WV2IrO8 in Imm2 was studied in DFT-HSE06 (remark: doubtful), where its theoretical E_g equals 0.79 eV.
Within rSCAN, ScNbSi in P4/nmm is found to have a theoretical E_g of 0.00 eV.
A tin atom occupying a zinc lattice site in Sc₄Ru₂ZnGa in R3̄m (sublattice concentration 1/4) was studied in DFT-PBEsol, where its substitutional energy equals -0.34 eV.
A titanium atom occupying a silicon lattice site in tantalum disilicide in P3₁12 (sublattice concentration 1/18) was studied in OFR2 (remark: doubtful: it includes the strain energy of another functional's geometry), where its substitutional energy equals 0.79 eV.
In substituting for Pd in Y4Pd2Ag in R-3m (1 in 8) was studied in DFT-HSE06, where its average DOS within approximately ±0.4 eV of the Fermi level equals 0.601 states/eV per atom.
A neutral Fe vacancy in MnFeCo2Ni4 in P4mm (32-atom cell, from the pure elements) was studied in DFT-PBEsol, where its energy of formation equals 2.24 eV.
Within r2SCAN+rVV10, a neutral missing iron atom (site 3 of 6) in MnFe₉CoPt in P4mm (vs. pure elements, 24 atoms/cell) (remark: doubtful: it includes the strain energy of another functional's geometry) is found to have an energy of formation of 2.25 eV.
A film, in (100) orientation, of Pt₂Al (thickness: approx. 11 Å) was studied in rev-vdW-DF2, where its WF equals 4.98 eV.
Within r2SCAN+D3(BJ), an iodine atom occupying a tellurium lattice site (site 1 of 2) in LaYCu₂O₂Te₂ in P4mm (sublattice concentration 1/8) is found to have a theoretical widest gap in the density of states around E_F of 1.053 eV and a theoretical energy of the lowest unoccupied state relative to the highest occupied state of 0.000 eV.
Within DFT-r2SCAN, the (10-10) surface of BaMnP2S8 in P-3 (10.0 Å film) is found to have a magnetization M of 0.25 μB/atom.
Within DFT-HSE06, a film, in (110) orientation, of MoPtPd (≈11-Å-thick layer with the outermost Pd substituted by Ag, indices in the ordered crystal's lattice basis) is found to have a WF of 5.07 eV.
Mg5Zr4 in I4/mmm was studied in DFT-PBEsol, where its elastic stiffness c33 equals 77.20 GPa, its elastic stiffness c44 equals 55.00 GPa, its Poisson's ratio (Voigt–Reuss–Hill average) equals 0.275, its longitudinal wave velocity of the polycrystalline aggregate equals 5.007 km/s, its polycrystalline transverse sound velocity equals 2.791 km/s and its Debye temperature derived from elastic moduli equals 329.3 K.
ErNi₃Si₂ in P6/mmm was studied in DFT-PBEsol, where its average volume per atom equals 13.4 A^3/atom.
The (100) facet of KGeF₃ in P2₁/m (film 13.5 angstroms in thickness) was studied in DFT (LDA) (remark: doubtful: it includes the strain energy of another functional's geometry), where its surface energy per unit area equals 0.19 J/m2.
Within DFT-r2SCAN, Li substituting for Zn in ZnSiN2 in I-42d (1 in 8) is found to have a lattice constant a of 4.441 angstrom, a lattice parameter c of 8.288 angstrom, an average bond length at the dopant site (4 nearest neighbors) of 2.073 angstrom and a lattice volume change on a per-atom basis of -0.092 %.
Co7ReFe8 in Fd-3m (far pair) was studied in DFT-r2SCAN, where its minimum distance between the two rhenium atoms equals 4.959 angstrom.
Within MACE-MPA-0 (machine-learned potential), BaSr₂Al₂SnO₉ in P3̄m1 is found to have an elastic stiffness c44 of 69.34 GPa, a frequency of the highest optical mode at Γ in the computed cell of 685.6 cm^-1, a mixing energy relative to Sr₃Al₂SnO₉ and Ba₃Al₂SnO₉ in the P3̄m1 structure of 7.944 meV/atom, a Poisson's ratio (Voigt–Reuss–Hill average) of 0.292, a longitudinal wave velocity of the polycrystalline aggregate of 6.596 km/s and a polycrystalline transverse sound velocity of 3.574 km/s.
Sr₅CaO₆ in C2/m was studied in DFT-PBEsol, where its polycrystalline transverse sound velocity equals 3.549 km/s and its Debye temperature derived from elastic moduli equals 462.2 K.
A (100) film of CuNb2O6 (about 11 Å thick (on the ordered crystal's own axes)) was studied in N12 (remark: not the ground state), where its ionization energy equals 5.81 eV.
In4GeS3 in Pmmn was studied in r2SCAN+rVV10, where its theoretical E_g equals 0.00 eV.
The (101̄0) facet of Y₄PdZn₂Al in R3̄m (film 4.3 angstroms in thickness) was studied in DFT-PBEsol, where its average DOS within approximately ±0.2 eV of the Fermi level equals 1.207 states/eV per atom.
Within r2SCAN+SOC, the (110) facet of ordered Hg₀.₅Zn₀.₅Se₀.₅Te₀.₅ in Pmn2₁ (film 7.7 angstroms in thickness) is found to have a surface energy per unit area of 0.36 J/m2.
Within DFT-HSE06, Sb substituting for Te (next to 1 Be) in BeCd4Te5 in Cm (1 in 15) (remark: doubtful: it includes the strain energy of another functional's geometry) is found to have a substitutional energy of 2.02 eV.
Within DFT-HSE06, a neutral O vacancy (site 3 of 8) in Na2Te3Mo3O16 in C2 (24-atom cell) is found to have an avg. 1NN radial relaxation around the defect (+ outward, − inward) of 0.192 angstrom and a greatest distance moved by any host atom of 1.465 angstrom.
A neutral In-on-Zr antisite (site 2 of 5) in Zr12In3Ga in P4/mmm (32-atom cell, from the pure elements) was studied in r2SCAN+SOC (remark: doubtful: it includes the strain energy of another functional's geometry), where its energy of formation equals -0.43 eV.
Within PET-OMAD-S (machine-learned potential), K₄InCl₅ in I4/m is found to have an average volume per atom of 30.5 A^3/atom.
Cr₃MnO₈ in Cm was studied in PET-OMat-S (machine-learned potential), where its Voigt–Reuss–Hill shear modulus equals 50.64 GPa, its Young's modulus (Voigt–Reuss–Hill average) equals 134.6 GPa, its Poisson's ratio (Voigt–Reuss–Hill average) equals 0.329, its longitudinal wave velocity of the polycrystalline aggregate equals 6.987 km/s, its polycrystalline transverse sound velocity equals 3.530 km/s and its Debye temperature derived from elastic moduli equals 521.4 K.
Within DFT-r2SCAN, Cr₈N in P4₂/mnm is found to have a ΔH_f of 0.15 eV per atom.
The (112̄0) facet of Sr₂AgO₂Br in R3̄m (film 4.0 angstroms in thickness) was studied in DFT-r2SCAN, where its theoretical direct band gap equals 2.659 eV.
Within HISS, the (112̄0) facet of scandium(II) oxide in R3̄m (film 9.8 angstroms in thickness) is found to have a WF of 2.56 eV.
A neutral O interstitial in HgZnSe2 in P-4m2 (32-atom cell) was studied in r2SCAN0, where its theoretical widest gap in the density of states around E_F equals 1.783 eV and its theoretical energy of the lowest unoccupied state relative to the highest occupied state equals 1.783 eV.
The (100) facet of FeHgO in C2/m (film 4.3 angstroms in thickness) was studied in DFT-HSE06 (remark: doubtful), where its theoretical E_g equals 0.89 eV.